Relaxed structures from a DFT study of Ru substituting for Si at the (211) twin boundary in C11b MoSi2

They can include metastable forms and reference structures, such as a clean host or a free molecule. Learned potentials proposed many of the starting structures, and made any amorphous part.

A periodic cell (Mo54RuSi107), relaxed in r2SCAN with the first 27 atoms held:
162
Lattice="9.3072 3.9741 0 -2.8638 7.9482 0 0 0 25.7905" pbc="T T T"
Si 2.416 1.408 0
Mo 4.375 2.888 0
Si -0.39 4.099 0
Si 6.769 4.099 0
Si 4.564 5.382 0
Mo -0.637 6.862 0
Mo 6.523 6.862 0
Si 1.757 8.073 0
Si 6.712 9.357 0
Si 1.405 5.664 1.226
Si 8.564 5.664 1.226
Si 3.553 9.638 1.226
Mo 1.447 3.079 1.564
Mo 3.594 7.053 1.564
Mo 5.742 11.027 1.564
Si 3.587 4.451 1.991
Si -1.425 8.425 1.991
Si 5.735 8.425 1.991
Si 3.587 4.451 23.8
Si -1.425 8.425 23.8
Si 5.735 8.425 23.8
Mo 1.447 3.079 24.226
Mo 3.594 7.053 24.226
Mo 5.742 11.027 24.226
Si 1.405 5.664 24.564
Si 8.564 5.664 24.564
Si 3.553 9.638 24.564
Si 3.618 1.919 2.44
Si -1.396 5.891 2.445
Si 5.764 5.892 2.446
Mo 5.723 3.32 2.942
Mo 0.711 7.295 2.936
Mo 7.869 7.293 2.943
Si 0.695 4.711 3.424
Si 7.856 4.711 3.425
Si 2.843 8.687 3.423
Si 0.726 2.182 3.845
Si 2.874 6.156 3.845
Si 5.023 10.13 3.848
Mo 2.868 3.58 4.322
Mo -2.142 7.551 4.322
Mo 5.014 7.551 4.325
Si 5.01 4.987 4.828
Si 0.008 8.968 4.807
Si 7.152 8.963 4.83
Si 0.013 6.419 5.244
Si 5.026 2.448 5.251
Si 7.17 6.419 5.252
Mo 2.156 7.815 5.743
Mo 0.002 3.839 5.752
Mo 7.164 3.841 5.751
Si 0.005 1.256 6.214
Si 2.151 5.234 6.219
Si 4.302 9.209 6.218
Si 2.156 2.695 6.678
Si 4.295 6.673 6.68
Si 6.456 10.648 6.707
Mo 4.302 4.099 7.137
Mo -0.701 8.086 7.083
Mo 6.434 8.059 7.131
Si -0.724 5.468 7.64
Si 6.429 5.488 7.636
Si 1.442 9.471 7.631
Si -0.708 2.928 8.075
Si 6.464 2.945 8.071
Si 1.419 6.922 8.078
Mo 1.453 4.328 8.559
Mo 8.586 4.348 8.57
Mo 3.586 8.333 8.565
Si 3.573 5.754 9.044
Si 1.407 1.738 9.089
Si 5.786 9.743 9.087
Si 3.619 3.221 9.476
Ru -1.257 7.11 9.493
Si 5.75 7.188 9.474
Mo 5.736 4.611 9.947
Mo -1.408 4.53 9.956
Mo 0.763 8.627 9.953
Si 2.869 10.006 10.445
Si 0.685 5.963 10.466
Si 7.843 5.997 10.464
Si 0.719 3.456 10.933
Si 7.879 3.483 10.919
Si 2.87 7.46 10.904
Mo 2.84 4.86 11.327
Mo 4.983 8.813 11.344
Mo 0.684 0.891 11.4
Si -2.104 6.272 11.606
Si 2.899 2.278 11.681
Si 5.04 6.241 11.671
Si -0.279 2.571 12.93
Si 4.69 3.848 12.902
Mo -0.072 5.044 12.946
Mo 7.077 5.052 12.916
Si 1.87 6.542 12.887
Si 6.841 7.822 12.884
Mo 2.076 9.034 12.888
Si 4.034 10.508 12.899
Si -0.327 7.828 13.013
Si 2.875 2.295 14.117
Si -2.117 6.258 14.1
Si 5.046 6.259 14.121
Mo 0.687 0.897 14.494
Mo 2.847 4.872 14.464
Mo 5.004 8.843 14.462
Si 0.705 3.503 14.905
Si 7.867 3.493 14.896
Si 2.86 7.47 14.883
Si 0.675 6.028 15.341
Si 2.828 10.001 15.336
Si 7.833 6.032 15.354
Mo 5.731 4.626 15.848
Mo 0.717 8.598 15.829
Mo -1.43 4.632 15.86
Si 3.6 3.234 16.319
Si -1.419 7.203 16.328
Si 5.749 7.211 16.321
Si 3.57 5.764 16.742
Si 5.718 9.738 16.748
Si 1.421 1.79 16.754
Mo 1.432 4.37 17.236
Mo 8.584 4.369 17.24
Mo 3.574 8.344 17.228
Si -0.715 2.961 17.727
Si 6.445 2.958 17.725
Si 1.434 6.934 17.723
Si -0.725 5.498 18.156
Si 6.431 5.498 18.153
Si 1.421 9.471 18.151
Mo 4.291 4.103 18.651
Mo -0.719 8.079 18.652
Mo 6.436 8.077 18.655
Si 2.147 2.709 19.113
Si 4.294 6.683 19.111
Si 6.442 10.656 19.114
Si -0.004 1.268 19.58
Si 2.145 5.242 19.579
Si 4.292 9.215 19.579
Mo 0 3.847 20.045
Mo 7.159 3.845 20.045
Mo 2.148 7.82 20.042
Si 5.018 2.452 20.539
Si 0.007 6.426 20.541
Si 7.165 6.426 20.541
Si 5.004 4.991 20.964
Si -0.007 8.966 20.965
Si 7.152 8.965 20.965
Mo 2.864 3.581 21.464
Mo -2.148 7.555 21.463
Mo 5.011 7.554 21.464
Si 0.723 2.186 21.946
Si 2.871 6.16 21.946
Si 5.018 10.133 21.945
Si 0.692 4.714 22.369
Si 7.851 4.714 22.368
Si 2.839 8.688 22.368
Mo 5.719 3.321 22.848
Mo 0.707 7.296 22.848
Mo 7.866 7.296 22.849
Si 3.614 1.92 23.347
Si -1.397 5.894 23.347
Si 5.761 5.894 23.347

A slab (Mo54RuSi107), relaxed in r2SCAN with the first 27 atoms held:
162
Lattice="9.3072 3.9741 0 -2.8638 7.9482 0 0 0 37.88" pbc="T T F"
Si 3.594 4.459 16.245
Si -1.418 8.433 16.245
Si 5.742 8.433 16.245
Mo 1.453 3.088 16.674
Mo 3.601 7.062 16.674
Mo 5.749 11.036 16.674
Si 1.408 5.668 17.004
Si 8.568 5.668 17.004
Si 3.556 9.642 17.004
Si 2.414 1.414 18.241
Mo 4.373 2.893 18.238
Si -0.395 4.103 18.222
Si 6.764 4.103 18.222
Si 4.562 5.388 18.241
Mo -0.639 6.867 18.238
Mo 6.521 6.867 18.238
Si 1.752 8.077 18.222
Si 6.71 9.362 18.241
Si 1.387 5.667 19.472
Si 8.547 5.667 19.472
Si 3.535 9.641 19.472
Mo 1.431 3.083 19.799
Mo 3.579 7.056 19.799
Mo 5.727 11.031 19.799
Si 3.576 4.454 20.228
Si -1.435 8.428 20.228
Si 5.724 8.428 20.228
Si 2.682 2.358 6.5
Si 4.83 6.332 6.5
Si 6.977 10.307 6.5
Mo 0.689 0.852 6.986
Mo 2.837 4.826 6.986
Mo 4.985 8.8 6.986
Si 0.677 3.493 7.382
Si 7.837 3.493 7.382
Si 2.825 7.467 7.382
Si 0.742 5.977 7.827
Si 7.901 5.977 7.827
Si 2.89 9.951 7.827
Mo -1.43 4.635 8.3
Mo 5.73 4.635 8.3
Mo 0.718 8.609 8.3
Si 3.605 3.22 8.678
Si -1.406 7.194 8.678
Si 5.753 7.194 8.678
Si 1.425 1.798 9.207
Si 3.573 5.772 9.207
Si 5.721 9.746 9.207
Mo 1.433 4.366 9.721
Mo 8.592 4.366 9.721
Mo 3.58 8.34 9.721
Si -0.712 2.966 10.15
Si 6.447 2.965 10.15
Si 1.436 6.94 10.15
Si -0.714 5.508 10.584
Si 6.445 5.508 10.584
Si 1.433 9.482 10.584
Mo 4.307 4.11 11.09
Mo -0.705 8.084 11.09
Mo 6.455 8.084 11.09
Si 2.161 2.71 11.557
Si 4.309 6.684 11.557
Si 6.457 10.659 11.557
Si 0.007 1.279 12.024
Si 2.155 5.253 12.024
Si 4.303 9.227 12.024
Mo 0.008 3.852 12.501
Mo 7.167 3.852 12.501
Mo 2.155 7.826 12.501
Si 5.029 2.456 12.981
Si 0.017 6.43 12.981
Si 7.177 6.43 12.981
Si 5.014 4.998 13.4
Si 0.003 8.972 13.4
Si 7.162 8.972 13.4
Mo 2.876 3.588 13.91
Mo -2.136 7.562 13.909
Mo 5.023 7.562 13.909
Si 0.733 2.193 14.389
Si 2.881 6.167 14.389
Si 5.028 10.141 14.389
Si 0.699 4.723 14.807
Si 7.859 4.723 14.807
Si 2.847 8.697 14.807
Mo 5.726 3.331 15.302
Mo 0.714 7.305 15.302
Mo 7.874 7.305 15.302
Si 3.62 1.927 15.788
Si -1.392 5.901 15.788
Si 5.768 5.901 15.788
Si 3.603 1.924 20.684
Si -1.409 5.897 20.684
Si 5.749 5.897 20.686
Mo 5.707 3.325 21.182
Mo 0.696 7.299 21.181
Mo 7.855 7.299 21.183
Si 0.68 4.717 21.665
Si 7.838 4.716 21.665
Si 2.828 8.691 21.666
Si 0.713 2.186 22.083
Si 2.861 6.162 22.085
Si 5.008 10.134 22.085
Mo 2.853 3.582 22.563
Mo -2.158 7.556 22.563
Mo 5 7.557 22.563
Si 4.99 4.994 23.075
Si -0.018 8.97 23.071
Si 7.14 8.968 23.071
Si 5.008 2.453 23.491
Si -0.001 6.428 23.486
Si 7.156 6.427 23.489
Mo -0.007 3.847 23.985
Mo 7.149 3.847 23.985
Mo 2.137 7.825 23.989
Si -0.012 1.268 24.453
Si 2.138 5.248 24.451
Si 4.28 9.22 24.462
Si 2.14 2.708 24.926
Si 4.282 6.684 24.927
Si 6.43 10.652 24.925
Mo 4.278 4.106 25.378
Mo -0.728 8.075 25.377
Mo 6.429 8.078 25.375
Si -0.724 5.5 25.851
Si 6.429 5.502 25.854
Si 1.416 9.481 25.872
Si -0.731 2.951 26.318
Si 6.424 2.958 26.327
Si 1.42 6.937 26.329
Mo 8.573 4.349 26.782
Mo 1.427 4.365 26.779
Mo 3.562 8.334 26.8
Si 1.415 1.784 27.283
Si 3.564 5.757 27.283
Si 5.703 9.727 27.299
Si -1.449 7.173 27.723
Si 5.714 7.192 27.735
Si 3.551 3.198 27.792
Mo -1.439 4.612 28.162
Mo 5.709 4.623 28.161
Mo 0.68 8.618 28.194
Si 0.708 6.036 28.681
Si 7.839 6.011 28.672
Si 2.827 10.013 28.681
Si 0.718 3.467 29.115
Si 7.881 3.455 29.188
Si 2.889 7.441 29.222
Mo 0.691 0.894 29.532
Mo 2.846 4.881 29.591
Mo 5 8.856 29.59
Si -2.142 6.198 30.082
Si 5.037 6.233 30.066
Ru 2.654 2.36 30.499
Si 4.912 3.764 30.549
Si -0.11 7.684 30.487
Si 7.177 7.681 30.499
Mo 0.006 5.052 30.891
Mo 7.14 5.074 30.889
Mo 1.98 9.128 30.864
Si 0.062 2.518 31.356
Si 1.95 6.624 31.396
Si 4.098 10.535 31.354

A slab (Mo54RuSi107), relaxed in r2SCAN with the first 27 atoms held:
162
Lattice="9.3072 3.9741 0 -2.8638 7.9482 0 0 0 37.88" pbc="T T F"
Si 3.594 4.459 16.245
Si -1.418 8.433 16.245
Si 5.742 8.433 16.245
Mo 1.453 3.088 16.674
Mo 3.601 7.062 16.674
Mo 5.749 11.036 16.674
Si 1.408 5.668 17.004
Si 8.568 5.668 17.004
Si 3.556 9.642 17.004
Si 2.414 1.414 18.241
Mo 4.373 2.893 18.238
Si -0.395 4.103 18.222
Si 6.764 4.103 18.222
Si 4.562 5.388 18.241
Mo -0.639 6.867 18.238
Mo 6.521 6.867 18.238
Si 1.752 8.077 18.222
Si 6.71 9.362 18.241
Si 1.387 5.667 19.472
Si 8.547 5.667 19.472
Si 3.535 9.641 19.472
Mo 1.431 3.083 19.799
Mo 3.579 7.056 19.799
Mo 5.727 11.031 19.799
Si 3.576 4.454 20.228
Si -1.435 8.428 20.228
Si 5.724 8.428 20.228
Si 2.681 2.359 6.5
Si 4.829 6.333 6.5
Si 6.977 10.307 6.5
Mo 0.689 0.852 6.986
Mo 2.837 4.827 6.986
Mo 4.985 8.8 6.986
Si 0.677 3.493 7.382
Si 7.836 3.493 7.382
Si 2.825 7.467 7.382
Si 0.742 5.977 7.827
Si 7.901 5.977 7.827
Si 2.89 9.951 7.827
Mo -1.43 4.636 8.3
Mo 5.729 4.636 8.3
Mo 0.718 8.61 8.3
Si 3.605 3.22 8.678
Si -1.407 7.194 8.678
Si 5.753 7.194 8.678
Si 1.425 1.798 9.207
Si 3.572 5.773 9.207
Si 5.72 9.747 9.207
Mo 1.432 4.366 9.721
Mo 8.592 4.366 9.721
Mo 3.58 8.34 9.721
Si -0.712 2.966 10.15
Si 6.447 2.966 10.15
Si 1.436 6.94 10.15
Si -0.715 5.508 10.583
Si 6.445 5.508 10.583
Si 1.433 9.482 10.583
Mo 4.307 4.11 11.09
Mo -0.705 8.084 11.09
Mo 6.455 8.084 11.09
Si 2.161 2.711 11.556
Si 4.309 6.684 11.556
Si 6.456 10.659 11.556
Si 0.007 1.279 12.024
Si 2.155 5.253 12.024
Si 4.303 9.227 12.024
Mo 0.007 3.852 12.501
Mo 7.167 3.852 12.501
Mo 2.155 7.826 12.501
Si 5.029 2.456 12.981
Si 0.017 6.43 12.981
Si 7.177 6.431 12.981
Si 5.014 4.998 13.399
Si 0.002 8.972 13.399
Si 7.162 8.972 13.399
Mo 2.875 3.588 13.909
Mo -2.136 7.562 13.909
Mo 5.023 7.562 13.909
Si 0.732 2.193 14.389
Si 2.88 6.167 14.389
Si 5.028 10.141 14.389
Si 0.699 4.723 14.807
Si 7.858 4.723 14.807
Si 2.847 8.697 14.807
Mo 5.726 3.331 15.302
Mo 0.714 7.305 15.302
Mo 7.874 7.305 15.302
Si 3.619 1.927 15.788
Si -1.392 5.901 15.787
Si 5.767 5.901 15.787
Si 3.602 1.924 20.685
Si -1.409 5.898 20.684
Si 5.751 5.898 20.684
Mo 5.707 3.325 21.183
Mo 0.696 7.299 21.184
Mo 7.856 7.299 21.183
Si 0.68 4.717 21.667
Si 7.84 4.717 21.665
Si 2.827 8.69 21.666
Si 0.713 2.187 22.084
Si 2.861 6.16 22.084
Si 5.009 10.135 22.083
Mo 2.852 3.582 22.564
Mo -2.157 7.557 22.565
Mo 5.001 7.556 22.563
Si 4.992 4.995 23.069
Si -0.02 8.97 23.072
Si 7.141 8.969 23.069
Si 5.01 2.454 23.487
Si -0.001 6.429 23.491
Si 7.159 6.429 23.488
Mo 7.152 3.849 23.985
Mo -0.008 3.85 23.989
Mo 2.137 7.822 23.99
Si -0.01 1.271 24.457
Si 2.135 5.247 24.463
Si 4.286 9.218 24.454
Si 2.135 2.712 24.929
Si 4.282 6.681 24.925
Si 6.433 10.654 24.921
Mo 4.28 4.104 25.375
Mo -0.726 8.084 25.386
Mo 6.428 8.08 25.374
Si 6.434 5.505 25.848
Si 1.43 9.478 25.845
Si -0.722 5.505 25.86
Si -0.723 2.963 26.33
Si 6.435 2.96 26.319
Si 1.415 6.939 26.351
Mo 1.424 4.359 26.805
Mo 8.581 4.361 26.789
Mo 3.565 8.335 26.791
Si 1.407 1.783 27.29
Si 3.554 5.753 27.295
Si 5.711 9.736 27.293
Si 3.562 3.202 27.726
Si -1.448 7.185 27.746
Si 5.712 7.193 27.73
Mo -1.448 4.613 28.158
Mo 5.703 4.616 28.153
Mo 0.687 8.581 28.201
Si 7.844 6.02 28.659
Si 0.648 6.069 28.746
Si 2.854 10.014 28.666
Si 0.715 3.473 29.198
Si 7.883 3.467 29.192
Si 2.903 7.449 29.175
Mo 0.717 0.895 29.617
Mo 2.858 4.871 29.584
Mo 5.001 8.865 29.563
Si 2.844 2.286 30.091
Si -2.158 6.238 30.119
Si 5.023 6.238 30.053
Si 4.956 3.744 30.499
Si 7.098 7.71 30.488
Ru -0.156 7.773 30.775
Mo -0.061 5.097 30.909
Mo 7.117 5.079 30.878
Mo 2.066 9.039 30.863
Si 1.955 6.541 31.266
Si -0.206 2.627 31.41
Si 4.061 10.549 31.378

A slab (Mo54RuSi107), relaxed in r2SCAN with the first 27 atoms held:
162
Lattice="9.3072 3.9741 0 -2.8638 7.9482 0 0 0 37.88" pbc="T T F"
Si 3.594 4.459 16.245
Si -1.418 8.433 16.245
Si 5.742 8.433 16.245
Mo 1.453 3.088 16.674
Mo 3.601 7.062 16.674
Mo 5.749 11.036 16.674
Si 1.408 5.668 17.004
Si 8.568 5.668 17.004
Si 3.556 9.642 17.004
Si 2.414 1.414 18.241
Mo 4.373 2.893 18.238
Si -0.395 4.103 18.222
Si 6.764 4.103 18.222
Si 4.562 5.388 18.241
Mo -0.639 6.867 18.238
Mo 6.521 6.867 18.238
Si 1.752 8.077 18.222
Si 6.71 9.362 18.241
Si 1.387 5.667 19.472
Si 8.547 5.667 19.472
Si 3.535 9.641 19.472
Mo 1.431 3.083 19.799
Mo 3.579 7.056 19.799
Mo 5.727 11.031 19.799
Si 3.576 4.454 20.228
Si -1.435 8.428 20.228
Si 5.724 8.428 20.228
Si 2.681 2.358 6.499
Si 4.829 6.332 6.499
Si 6.977 10.306 6.499
Mo 0.689 0.851 6.986
Mo 2.837 4.825 6.986
Mo 4.984 8.799 6.986
Si 0.677 3.492 7.382
Si 7.836 3.492 7.382
Si 2.825 7.466 7.382
Si 0.742 5.976 7.827
Si 7.901 5.976 7.827
Si 2.889 9.95 7.827
Mo -1.43 4.635 8.3
Mo 5.729 4.635 8.3
Mo 0.718 8.609 8.3
Si 3.605 3.219 8.677
Si -1.407 7.193 8.677
Si 5.753 7.193 8.677
Si 1.425 1.798 9.207
Si 3.572 5.772 9.207
Si 5.72 9.746 9.207
Mo 1.432 4.365 9.72
Mo 8.592 4.365 9.72
Mo 3.58 8.339 9.72
Si -0.712 2.965 10.15
Si 6.447 2.965 10.15
Si 1.436 6.939 10.15
Si -0.715 5.507 10.583
Si 6.445 5.507 10.583
Si 1.433 9.481 10.583
Mo 4.307 4.109 11.089
Mo -0.705 8.083 11.089
Mo 6.455 8.083 11.089
Si 2.161 2.71 11.556
Si 4.309 6.684 11.556
Si 6.456 10.658 11.556
Si 0.007 1.278 12.024
Si 2.155 5.253 12.024
Si 4.303 9.227 12.024
Mo 0.007 3.851 12.501
Mo 7.167 3.851 12.501
Mo 2.155 7.826 12.501
Si 5.029 2.456 12.981
Si 0.017 6.43 12.981
Si 7.177 6.43 12.981
Si 5.014 4.998 13.399
Si 0.002 8.972 13.399
Si 7.162 8.972 13.399
Mo 2.875 3.587 13.909
Mo -2.136 7.562 13.909
Mo 5.023 7.562 13.909
Si 0.732 2.192 14.389
Si 2.88 6.166 14.389
Si 5.028 10.14 14.389
Si 0.699 4.723 14.807
Si 7.859 4.723 14.807
Si 2.847 8.697 14.807
Mo 5.726 3.33 15.302
Mo 0.714 7.304 15.302
Mo 7.874 7.304 15.302
Si 3.619 1.927 15.787
Si -1.392 5.901 15.787
Si 5.767 5.901 15.787
Si 3.601 1.923 20.685
Si -1.41 5.897 20.684
Si 5.749 5.896 20.684
Mo 5.706 3.324 21.183
Mo 0.695 7.298 21.184
Mo 7.854 7.299 21.182
Si 0.679 4.715 21.665
Si 7.838 4.715 21.664
Si 2.826 8.689 21.667
Si 0.712 2.185 22.084
Si 2.86 6.159 22.085
Si 5.008 10.133 22.084
Mo 2.852 3.58 22.565
Mo -2.159 7.555 22.564
Mo 4.999 7.554 22.564
Si 4.99 4.99 23.07
Si -0.019 8.966 23.073
Si 7.139 8.968 23.069
Si 5.007 2.451 23.491
Si -0.002 6.427 23.489
Si 7.156 6.426 23.487
Mo -0.012 3.848 23.985
Mo 7.148 3.846 23.984
Mo 2.139 7.821 23.987
Si -0.012 1.268 24.456
Si 2.132 5.243 24.46
Si 4.282 9.214 24.456
Si 2.134 2.703 24.921
Si 4.28 6.677 24.924
Si 6.431 10.654 24.924
Mo 4.279 4.098 25.384
Mo -0.731 8.079 25.381
Mo 6.425 8.078 25.371
Si 6.434 5.503 25.85
Si -0.727 5.504 25.853
Si 1.419 9.469 25.865
Si -0.73 2.96 26.323
Si 6.439 2.957 26.32
Si 1.428 6.926 26.348
Mo 1.413 4.35 26.784
Mo 8.58 4.358 26.783
Mo 3.569 8.323 26.8
Si 1.398 1.783 27.288
Si 3.558 5.75 27.303
Si 5.71 9.737 27.295
Si 3.549 3.213 27.745
Si -1.451 7.191 27.736
Si 5.706 7.184 27.722
Mo -1.456 4.622 28.165
Mo 5.725 4.601 28.162
Mo 0.695 8.58 28.183
Si 0.679 6.024 28.681
Si 7.856 6.022 28.666
Si 2.857 9.993 28.651
Si 0.714 3.465 29.191
Si 7.902 3.475 29.228
Ru 2.891 7.35 29.394
Mo 0.701 0.923 29.565
Mo 2.843 4.874 29.601
Mo 5.027 8.88 29.579
Si 5.072 6.242 30.032
Si 2.85 2.263 30.083
Si -2.143 6.239 30.087
Si 4.962 3.747 30.505
Si 7.117 7.72 30.493
Si -0.112 7.756 30.54
Mo -0.051 5.053 30.909
Mo 7.106 5.086 30.901
Mo 2.126 9.055 30.882
Si -0.191 2.582 31.352
Si 1.775 6.626 31.548
Si 4.065 10.59 31.458

A slab (Mo54RuSi107), relaxed in r2SCAN with the first 27 atoms held:
162
Lattice="9.3072 3.9741 0 -2.8638 7.9482 0 0 0 37.88" pbc="T T F"
Si 3.594 4.459 16.245
Si -1.418 8.433 16.245
Si 5.742 8.433 16.245
Mo 1.453 3.088 16.674
Mo 3.601 7.062 16.674
Mo 5.749 11.036 16.674
Si 1.408 5.668 17.004
Si 8.568 5.668 17.004
Si 3.556 9.642 17.004
Si 2.414 1.414 18.241
Mo 4.373 2.893 18.238
Si -0.395 4.103 18.222
Si 6.764 4.103 18.222
Si 4.562 5.388 18.241
Mo -0.639 6.867 18.238
Mo 6.521 6.867 18.238
Si 1.752 8.077 18.222
Si 6.71 9.362 18.241
Si 1.387 5.667 19.472
Si 8.547 5.667 19.472
Si 3.535 9.641 19.472
Mo 1.431 3.083 19.799
Mo 3.579 7.056 19.799
Mo 5.727 11.031 19.799
Si 3.576 4.454 20.228
Si -1.435 8.428 20.228
Si 5.724 8.428 20.228
Si 2.681 2.357 6.5
Si 4.829 6.331 6.5
Si 6.976 10.305 6.5
Mo 0.688 0.851 6.986
Mo 2.836 4.825 6.986
Mo 4.984 8.799 6.986
Si 0.676 3.491 7.382
Si 7.836 3.491 7.382
Si 2.824 7.465 7.382
Si 0.741 5.975 7.827
Si 7.9 5.975 7.827
Si 2.889 9.949 7.827
Mo -1.431 4.634 8.3
Mo 5.729 4.634 8.3
Mo 0.717 8.608 8.3
Si 3.604 3.219 8.678
Si -1.407 7.193 8.678
Si 5.752 7.193 8.678
Si 1.424 1.797 9.207
Si 3.572 5.771 9.207
Si 5.72 9.745 9.207
Mo 1.432 4.365 9.721
Mo 8.591 4.364 9.721
Mo 3.58 8.339 9.721
Si -0.713 2.964 10.15
Si 6.447 2.964 10.15
Si 1.435 6.938 10.15
Si -0.715 5.506 10.583
Si 6.444 5.506 10.583
Si 1.433 9.48 10.583
Mo 4.306 4.109 11.09
Mo -0.705 8.083 11.09
Mo 6.454 8.083 11.09
Si 2.16 2.709 11.556
Si 4.308 6.683 11.556
Si 6.456 10.658 11.556
Si 0.007 1.278 12.024
Si 2.155 5.252 12.024
Si 4.302 9.226 12.024
Mo 0.007 3.851 12.501
Mo 7.167 3.851 12.501
Mo 2.155 7.825 12.501
Si 5.029 2.456 12.981
Si 0.017 6.43 12.981
Si 7.176 6.43 12.981
Si 5.014 4.997 13.399
Si 0.002 8.971 13.399
Si 7.162 8.971 13.399
Mo 2.875 3.587 13.91
Mo -2.136 7.561 13.909
Mo 5.023 7.561 13.909
Si 0.732 2.192 14.389
Si 2.88 6.166 14.389
Si 5.028 10.14 14.389
Si 0.699 4.723 14.807
Si 7.858 4.723 14.807
Si 2.847 8.697 14.807
Mo 5.726 3.33 15.302
Mo 0.714 7.304 15.302
Mo 7.873 7.304 15.302
Si 3.619 1.927 15.787
Si -1.392 5.901 15.787
Si 5.767 5.901 15.787
Si 3.603 1.924 20.684
Si -1.41 5.899 20.685
Si 5.751 5.898 20.683
Mo 5.707 3.325 21.183
Mo 0.696 7.3 21.184
Mo 7.855 7.3 21.184
Si 0.679 4.717 21.665
Si 7.839 4.718 21.666
Si 2.828 8.691 21.665
Si 0.712 2.187 22.084
Si 2.861 6.161 22.083
Si 5.009 10.137 22.083
Mo 2.854 3.583 22.564
Mo -2.159 7.558 22.565
Mo 5.001 7.557 22.564
Si 4.994 4.996 23.068
Si -0.019 8.969 23.071
Si 7.139 8.971 23.073
Si 5.011 2.455 23.487
Si -0.002 6.429 23.488
Si 7.157 6.43 23.491
Mo -0.01 3.85 23.987
Mo 7.15 3.852 23.989
Mo 2.143 7.823 23.988
Si 4.288 9.221 24.45
Si -0.013 1.272 24.462
Si 2.137 5.244 24.454
Si 2.136 2.709 24.922
Si 4.287 6.682 24.921
Si 6.43 10.659 24.93
Mo 4.288 4.103 25.38
Mo -0.732 8.083 25.377
Mo 6.426 8.081 25.381
Si -0.73 5.506 25.853
Si 6.436 5.511 25.864
Si 1.422 9.481 25.852
Si -0.728 2.966 26.327
Si 6.442 2.965 26.322
Si 1.415 6.927 26.315
Mo 1.42 4.362 26.783
Mo 8.578 4.363 26.804
Mo 3.578 8.334 26.8
Si 1.401 1.795 27.295
Si 3.576 5.745 27.284
Si 5.702 9.73 27.31
Si 3.558 3.224 27.737
Si -1.447 7.199 27.735
Si 5.708 7.195 27.763
Mo -1.462 4.627 28.165
Mo 5.721 4.626 28.186
Mo 0.699 8.591 28.151
Si 0.663 6.024 28.692
Si 7.874 6.03 28.681
Si 2.847 10.019 28.659
Si 2.767 7.426 29.035
Si 0.734 3.494 29.208
Si 7.909 3.456 29.232
Mo 0.707 0.924 29.578
Mo 2.823 4.896 29.553
Mo 4.983 8.835 29.661
Si 2.843 2.271 30.062
Si -2.135 6.261 30.058
Si 5.223 6.237 30.153
Si 4.957 3.748 30.541
Si -0.03 7.723 30.54
Si 7.196 7.743 30.52
Mo 2.159 9.078 30.837
Mo -0.049 5.134 30.899
Mo 7.21 5.08 30.93
Ru 3.31 6.824 31.218
Si -0.09 2.631 31.395
Si 4.053 10.584 31.493
